DFT results

crystal  space group  case  method  remark  calculated band gap [eV]
silver copper selenide (AgCuSe)  Cmcm  [001], [100] shear strain component = +5.4%  DFT-r2SCAN  -  0.16
LiCuS2  Pnnm  in the LiAgS2 lattice  B3LYP  -  1.24
InGa5PAs5  Cm  -  PBE+D3(BJ)  doubtful: the gap is so narrow that the bands may be crossed or inverted  0.09
SnGe3  R3m  -  DFT-r2SCAN  -  0.00